Computed values

| Formula | Symmetry | System | Theory | Remark | Result | lab value |
|---|---|---|---|---|---|---|
| Zr8Sn | - | (110)-oriented film, ~14 Å thick ({100} of the parent cubic lattice), outermost Zr replaced by Sc | DFT (PBEsol) | - | mean distance to the nearest neighbour 3.049 Å; height between the outermost atoms 11.25 Å; distance from a replaced site to the nearest atom of the rest of the film 3.008 Å | - |
| YNi4Sb2 | P4_2/mnm, tetragonal | (001) surface, 10.0 Å thick | PET-OMat-S (machine-learned potential) | - | surface energy 1.29 J/m2 | - |
| SeO2 | Pmc2_1, orthorhombic | - | HSE06+D3 | - | lattice constant a 5.071 Å; lattice constant b 4.501 Å; density 4.136 g/cm³ | SeO2 (downeyite, P42/mbc): density 4.15 g/cm³ |
| CrB-type ScGa | - | - | PET-MAD-S 1.6 (machine-learned potential) | - | formation energy -0.71 eV/atom | - |
| Ge3Si7 | I-4m2, tetragonal | neutral Si-site vacancy (V_Si) (site 2 of 4), 50-atom simulation cell, Si-rich chemical potentials | DFT (r2SCAN) | - | formation energy 4.09 eV | - |
| Cd2P3I | C2/c, monoclinic | (010) surface, 13.9 Å thick | optB86b-vdW | doubtful: it includes the strain energy of another functional's geometry | surface energy 0.91 J/m2 | - |
| HfGaAl2 | I4/mmm | Si substituting for Al, 1 in 18 | DFT (PBEsol) | - | density of states within about 0.4 eV of the Fermi level 0.281 states/eV per atom | - |
| ZrWMoN2 | Cc, monoclinic | - | DFT (r2SCAN) | - | lattice constant a 8.886 Å; lattice constant b 5.251 Å; lattice constant c 5.993 Å | - |
| Ag3In | P6_3/mmc, hexagonal | (10-10) surface, 10.2 Å thick | DFT (r2SCAN) | - | work function 4.29 eV | - |
| CeAu4Zn2 | I4/mmm, tetragonal | - | MACE-MPA-0 (machine-learned potential) | - | volume 19.2 Å³/atom | - |
| La2In | Pnma, orthorhombic | (001) surface, 4.9 Å thick | DFT (r2SCAN) | - | density of states within about 0.2 eV of the Fermi level 1.274 states/eV per atom | - |
| Cs2TcBr4I2 | I4/mmm | (100) surface, 15.5 Å film | r2SCAN+SOC | - | work function 5.53 eV | - |
| Zr4Ag3AuZn8 | Imm2 | - | PET-OMAD-S (machine-learned potential) | - | volume 16.5 Å³/atom | - |
| NiHfAs2 | Pnma | (001) surface, 6.5 Å film | DFT (PBEsol) | - | work function 4.91 eV | - |
| Mg2Cd4SSe5 | Pm, monoclinic | neutral Se-site vacancy (V_Se) (site 3 of 5), pure-element reservoirs, 48-atom supercell | PET-MAD-S 1.6 (machine-learned potential) | - | formation energy 3.17 eV | - |
| eta-Mn3N2 | - | substitutional Pt impurity at the Mn site (Pt_Mn) (5-fold site), site fraction 1/24 | HSE03 | - | net spin moment of the cell 5.078 μB; largest spin moment on one atom 4.082 μB | - |
| Zr3C2N | P-3m1, trigonal | (10-10) surface, 8.5 Å thick | hybrid DFT (HSE06) | - | calculated band gap 0.00 eV | - |
| Ga8Te3Se5 | - | substitutional As impurity at the Se site (As_Se) (site 1 of 5) in a sheet, doped with 6.67% arsenic | DFT (r2SCAN) | doubtful | ionization energy 5.74 eV | - |
| BaAg6In6 | C2/m, monoclinic | neutral Ba-on-In antisite (Ba_In) (site 3 of 3), pure-element reservoirs, 26-atom supercell | DFT (PBEsol) | - | formation energy 0.90 eV | - |
| CeSb | Fm-3m, cubic | (001) surface, 12.5 Å thick | DFT (r2SCAN) | - | density of states within about 0.2 eV of the Fermi level 0.948 states/eV per atom; spin polarisation near the Fermi level 95.33 %; largest spin moment on one atom 0.997 μB | - |
| Zr4Al | I4/m | (001) surface, 8.5 Å film | DFT (PBEsol) | - | density of states within about 0.2 eV of the Fermi level 1.242 states/eV per atom | - |
| ZnIn4P4S | R3m | - | DFT (r2SCAN) | - | formation energy -0.46 eV/atom | - |
| GdCuO3 | R-3c, rhombohedral | - | DFT (r2SCAN) | doubtful: the cells may be in different spin or electronic states, so their differences needn't come from the stated change | density of states within about 0.4 eV of the Fermi level 0.254 states/eV per atom; spin polarisation near the Fermi level -1.73 % | - |
| In4PAsSb2 | P3m1 | - | DFT (PBEsol) | - | shear modulus (Hill average) 22.10 GPa; Young's modulus (Hill average) 57.71 GPa; elastic constant C11 79.84 GPa; elastic constant C12 38.05 GPa; elastic constant C13 28.07 GPa; elastic constant C33 98.05 GPa | - |
| YSc4InN6 | P3m1 | Zr substituting for Sc (site 3 of 4), 1 in 12 | DFT-LDA | doubtful: it includes the strain energy of another functional's geometry | substitution energy -0.44 eV | - |
| La4Ni3O8 | I4/mmm | - | TM | - | density of states within about 0.4 eV of the Fermi level 0.244 states/eV per atom | - |
| BaAu4Bi | F-43m, cubic | substitutional Sr impurity at the Ba site (Sr_Ba), doped with 25% strontium | DFT (r2SCAN) | - | density of states within about 0.4 eV of the Fermi level 0.307 states/eV per atom | - |
| Mg3AuAg2 | P4/mmm, tetragonal | (101) surface, 9.3 Å thick | DFT-LDA | - | work function 3.44 eV | - |
| Mg2Ni3Si Laves phase | - | neutral Mg-site vacancy (V_Mg), 24 atoms per supercell | SCAN | - | density of states within about 0.4 eV of the Fermi level 0.475 states/eV per atom | - |
| PdIn2 | I4/mcm | (100) surface, 9.8 Å film | hybrid DFT (HSE06) | - | density of states within about 0.2 eV of the Fermi level 0.313 states/eV per atom | - |
| Hf4SnGe | P4/mcc, tetragonal | - | HSE03 | - | density of states within about 0.4 eV of the Fermi level 0.342 states/eV per atom | - |
| Zr6InSb | Pm-3, cubic | - | DFT (r2SCAN) | - | volume 22.4 Å³/atom | - |